First-principles data

cubic MnN2O6 (Pa-3), Fe(Mn), 1 in every 4 substituted by PBEsol => unit-cell parameter a 7.611 angstrom, mean distance between the dopant and its 6 nearest neighbours 2.091 angstrom, relative change in mean atomic volume -1.267 %
Ba3N (P63/mcm), Sr substituting for Ba, 1 in 18 by PBE => unit-cell parameter a 7.666 angstrom, lattice constant c 7.012 angstrom, mean distance between the dopant and its 2 nearest neighbours 2.637 angstrom, relative change in mean atomic volume -1.311 %
hexagonal TiMoN2 (P-6m2), W(Ti), 1 in every 9 substituted by PBEsol => unit-cell parameter a 2.871 angstrom, lattice constant c 5.363 angstrom, mean distance between the dopant and its 6 nearest neighbours 2.120 angstrom, relative change in mean atomic volume 0.422 %
tetragonal ordered NaZnAs0.5Sb0.5 (P4mm), Li(Zn), dopant: Li, 12.5% by PBEsol => unit-cell parameter a 4.223 angstrom, lattice constant c 7.308 angstrom, mean distance between the dopant and its 4 nearest neighbours 2.668 angstrom, relative change in mean atomic volume -0.400 %
MgZn2S3 (R3m) by PBE => unit-cell parameter a 3.908 angstrom, lattice constant c 57.53 angstrom
Ga2InP2As (Cm) by PBEsol => unit-cell parameter a 6.921 angstrom, b 12.01 angstrom, lattice constant c 3.978 angstrom
trigonal Zr2VN3 (P-3m1) by PBEsol (remark: doubtful) => unit-cell parameter a 3.137 angstrom, lattice constant c 7.521 angstrom, ρ_calc 7.134 g/cm^3, average nearest-neighbour interatomic distance 2.181 angstrom, separation of the closest pair of atoms 2.123 angstrom
orthorhombic Ti2SO (Imm2) by PBEsol => unit-cell parameter a 2.986 angstrom, b 6.101 angstrom, lattice constant c 5.328 angstrom
monoclinic Ge2SiN4 (Cc) by PBEsol => unit-cell parameter a 6.755 angstrom, b 9.487 angstrom, lattice constant c 5.810 angstrom
rhombohedral Ni3CuAl4 (R-3m), Ga(Al) (14-fold site), dopant: Ga, 6.25% by PBEsol => unit-cell parameter a 4.077 angstrom, lattice constant c 19.99 angstrom, mean distance between the dopant and its 14 nearest neighbours 2.660 angstrom, relative change in mean atomic volume 0.046 %
alpha-sodium aluminum dioxide by PBEsol => unit-cell parameter a 2.873 angstrom, lattice constant c 15.90 angstrom, ρ_calc 3.591 g/cm^3, average nearest-neighbour interatomic distance 2.039 angstrom, average distance from Na to its 6 nearest neighbors 2.336 angstrom [experimental value: a = 2.868, c = 15.88 Å (α-NaFeO2 type, high-pressure form, synthesised at 110 kbar and 900 C), density 3.61 g/cm³ (α-NaFeO2 type, high-pressure form, synthesised at 110 kbar and 900 C)]
trigonal ordered Hf0.5Ti0.5S0.5Se1.5 (P3m1) by PBE+D3(BJ) => unit-cell parameter a 3.576 angstrom, lattice constant c 11.79 angstrom
orthorhombic ordered SnS1.5Te0.5 (Ima2) by PBEsol => unit-cell parameter a 7.632 angstrom, b 10.63 angstrom, lattice constant c 7.432 angstrom
tetragonal red copper oxide (Cu2O) (P42/nnm), Mn(Cu), -1.5% (001) epitaxial strain, dopant fraction 1/16 by PBEsol => unit-cell parameter a 4.170 angstrom, lattice constant c 4.356 angstrom, mean distance between the dopant and its 2 nearest neighbours 1.872 angstrom, relative change in mean atomic volume 0.728 %
trigonal ordered GaTe0.75Se0.25 (P-3m1), Bi(Te) (site 3 of 3), 1 in every 18 substituted by r2SCAN+D3(BJ) => unit-cell parameter a 4.008 angstrom, lattice constant c 33.12 angstrom, mean distance between the dopant and its 3 nearest neighbours 2.672 angstrom, relative change in mean atomic volume -0.515 %
trigonal TiSi5C6 (P3m1), P(Si) (site 1 of 5), dopant: P, 20% by PBEsol => unit-cell parameter a 3.110 angstrom, lattice constant c 15.31 angstrom, mean distance between the dopant and its 4 nearest neighbours 1.859 angstrom, relative change in mean atomic volume -0.683 %
rhombohedral ordered Ga0.2Al0.8Sb (R3m) by PBE => unit-cell parameter a 4.407 angstrom, lattice constant c 53.88 angstrom
tetragonal TiAgAl2 (P4/mmm) by PBEsol => unit-cell parameter a 2.872 angstrom, lattice constant c 7.683 angstrom, ρ_calc 5.496 g/cm^3, average nearest-neighbour interatomic distance 2.792 angstrom, separation of the closest pair of atoms 2.789 angstrom
tetragonal YRh2Si2 (I4/mmm), Co(Rh), 1 in every 10 substituted by r²SCAN => unit-cell parameter a 4.026 angstrom, lattice constant c 9.927 angstrom, mean distance between the dopant and its 4 nearest neighbours 2.316 angstrom, relative change in mean atomic volume -1.036 %
rhombohedral ordered In0.5Ga0.5S (R3m), Pb(In), 1 in every 7 substituted by PBE+D3(BJ) => unit-cell parameter a 3.749 angstrom, lattice constant c 23.74 angstrom, mean distance between the dopant and its 4 nearest neighbours 2.709 angstrom, relative change in mean atomic volume 1.582 %
monoclinic ordered TaMoAs0.5P1.5 (Cm) by r²SCAN => unit-cell parameter a 11.82 angstrom, b 3.317 angstrom, lattice constant c 6.580 angstrom
trigonal Ta2VCN2 (P3m1) by PBE => unit-cell parameter a 2.934 angstrom, lattice constant c 8.426 angstrom, ρ_calc 11.98 g/cm^3, average nearest-neighbour interatomic distance 2.179 angstrom, average distance from V to its 6 nearest neighbors 2.151 angstrom
hexagonal CaAgGe (P-62m), In(Ag), dopant: In, 11.1% by r²SCAN => unit-cell parameter a 7.127 angstrom, lattice constant c 4.441 angstrom, mean distance between the dopant and its 12 nearest neighbours 3.151 angstrom, relative change in mean atomic volume 1.083 %
monoclinic BiSbSeTe2 (Cm) by PBEsol => unit-cell parameter a 19.89 angstrom, b 4.238 angstrom, lattice constant c 7.335 angstrom, ρ_calc 7.208 g/cm^3, average nearest-neighbour interatomic distance 2.939 angstrom, angle between the a and c axes of the conventional cell 97.65 deg